PtAlO₄ (space group #109), neutral Al vacancy (VAl), 24-atom cell, chemical potentials of the pure elements
functional: DFT (r2SCAN)
defect formation energy: 12.8 eV

Y8GaTe4S3 (space group R-3m), neutral N interstitial, 32-atom cell, from the pure elements
functional: PET-OMAD-S (machine-learned potential)
defect formation energy: -0.7 eV

Ba₂AuSi (space group #160), neutral Si antisite on the Au site (SiAu), 28-atom cell, chemical potentials of the pure elements
functional: hybrid DFT (HSE06)
remark: doubtful: it includes the strain energy of another functional's geometry
defect formation energy: 0.6 eV

SrCuInS₃ (space group #63), neutral Sr vacancy (VSr), 36-atom cell, chemical potentials of the pure elements
functional: DFT (PBEsol)
defect formation energy: 5.3 eV

Zr₅Ti₅Ge₆ (space group #38), neutral Ge antisite on the Ti site (GeTi) (8-fold site), 32-atom cell, chemical potentials of the pure elements
functional: DFT-LDA
remark: doubtful: it includes the strain energy of another functional's geometry
defect formation energy: 1.9 eV

CaLa₃Pt₂ (space group #26), neutral La antisite on the Ca site (LaCa), 24-atom cell, chemical potentials of the pure elements
functional: DFT (r2SCAN)
defect formation energy: -0.2 eV

Hf4NbC4 (space group I4/m), neutral C vacancy, 36-atom cell, from the pure elements
functional: DFT (PBEsol)
defect formation energy: 1.9 eV

InGa2Al4N7 (space group R3m), neutral Al vacancy (site 3 of 4), 42-atom cell, from the pure elements
functional: DFT (r2SCAN)
defect formation energy: 8.9 eV

In₂Ga₃N₅ (space group #8), neutral Ga antisite on the In site (GaIn) (site 2 of 2), 30-atom cell, chemical potentials of the pure elements
functional: MACE-MPA-0 (machine-learned potential)
defect formation energy: -1.5 eV

Au₁₂Ag₃Cu (space group #123), neutral interstitial Ag (Agᵢ), 32-atom cell, chemical potentials of the pure elements
functional: DFT (r2SCAN)
defect formation energy: 3.0 eV

Y8As4P3S (space group R-3m), neutral As-on-P antisite, 32-atom cell, from the pure elements
functional: DFT (PBEsol)
defect formation energy: 0.2 eV

MgHg₄SeTe₄ (space group #44), neutral Hg vacancy (VHg) (site 4 of 4), 30-atom cell, chemical potentials of the pure elements
functional: PET-OMAD-S (machine-learned potential)
defect formation energy: 1.7 eV

Y2Pt6P (space group C2/m), neutral Pt vacancy (next to 1 P), 36-atom cell, from the pure elements
functional: DFT (r2SCAN)
defect formation energy: 1.7 eV

ZrTiTe4 (space group P2/m), neutral N interstitial, 48-atom cell, from the pure elements
functional: HSE06+D3(BJ)
remark: doubtful: it includes the strain energy of another functional's geometry
defect formation energy: -0.1 eV

LiTaRuSi (space group #216), neutral Si vacancy (VSi), 32-atom cell, chemical potentials of the pure elements
functional: DFT-LDA
remark: doubtful: it includes the strain energy of another functional's geometry
defect formation energy: 5.1 eV

Ti₂FeCoSb₂ (space group #122), neutral Fe antisite on the Co site (FeCo), 24-atom cell, chemical potentials of the pure elements
functional: MS1
remark: doubtful: it includes the strain energy of another functional's geometry
defect formation energy: 0.8 eV

LaNiRhSn₂ (space group #129), neutral Rh antisite on the Ni site (RhNi), 30-atom cell, chemical potentials of the pure elements
functional: r²SCAN+rVV10
remark: doubtful: it includes the strain energy of another functional's geometry
defect formation energy: -0.5 eV

CaYPd5Si2 (space group P4/mmm), neutral Pd vacancy (12-fold site), 36-atom cell, from the pure elements
functional: r²SCAN+rVV10
defect formation energy: 1.8 eV

ScCuIn (space group P63/mmc), neutral Cu vacancy, 36-atom cell, from the pure elements
functional: DFT (PBEsol)
defect formation energy: 1.1 eV

Ca6RhPt (space group Amm2), neutral Ca interstitial, 24-atom cell, from the pure elements
functional: DFT (r2SCAN)
defect formation energy: 2.3 eV

InGa₆As₃Sb₄ (space group #44), neutral Sb vacancy (VSb) (site 1 of 4), 28-atom cell, chemical potentials of the pure elements
functional: DFT-LDA
remark: doubtful: it includes the strain energy of another functional's geometry
defect formation energy: 2.2 eV

Ca₅InGa₂ (space group #69), neutral Ca antisite on the In site (CaIn), 32-atom cell, chemical potentials of the pure elements
functional: hybrid DFT (HSE06)
remark: doubtful: it includes the strain energy of another functional's geometry
defect formation energy: 2.4 eV

BaOs₄Sb₁₂ (space group #204), neutral Sb antisite on the Os site (SbOs), 34-atom cell, chemical potentials of the pure elements
functional: DFT (PBEsol)
defect formation energy: 0.9 eV

SnSi₄C₃Ge₂ (space group #156), neutral Si antisite on the C site (SiC) (next to 3 Si and 1 Sn), 30-atom cell, chemical potentials of the pure elements
functional: SCAN
remark: doubtful: it includes the strain energy of another functional's geometry
defect formation energy: -1.1 eV

La₁₄YAl (space group #123), neutral La vacancy (VLa) (site 4 of 5), 32-atom cell, chemical potentials of the pure elements
functional: SevenNet-l3i5 (machine-learned potential)
defect formation energy: 0.6 eV

In₇Te (space group #225), neutral interstitial N (Nᵢ), in the tellurium-rich limit, using a cell of 32 atoms
functional: hybrid DFT (HSE06)
remark: doubtful: it includes the strain energy of another functional's geometry
defect formation energy: 2.1 eV

SnSi₁₃ (space group #44), neutral interstitial Sn (Snᵢ), in the silicon-rich limit, using a cell of 28 atoms
functional: DFT-LDA
remark: doubtful: it includes the strain energy of another functional's geometry
defect formation energy: 2.4 eV

CaMg₆Cu₆ (space group #12), neutral Mg vacancy (VMg) (site 3 of 3), 26-atom cell, chemical potentials of the pure elements
functional: r²SCAN+D3(BJ)
remark: doubtful: it includes the strain energy of another functional's geometry
defect formation energy: 1.3 eV

BaMg2LaCo (space group P4/mmm), neutral La vacancy, 30-atom cell, from the pure elements
functional: hybrid DFT (HSE06)
remark: doubtful: it includes the strain energy of another functional's geometry
defect formation energy: 2.1 eV

Ca₂GeS₄ (space group #4), neutral S vacancy (VS) (site 1 of 4), 28-atom cell, chemical potentials of the pure elements
functional: PBEsol+D3
remark: doubtful: it includes the strain energy of another functional's geometry
defect formation energy: 2.3 eV

In₆AsSb₅ (space group #99), neutral As antisite on the Sb site (AsSb) (site 2 of 5), 24-atom cell, chemical potentials of the pure elements
functional: DFT-LDA
remark: doubtful: it includes the strain energy of another functional's geometry
defect formation energy: 0.2 eV

Ga2Al4AsSb5 (space group C2), neutral Sb-on-Al antisite (next to 4 Sb), 36-atom cell, from the pure elements
functional: DFT (r2SCAN)
defect formation energy: 2.2 eV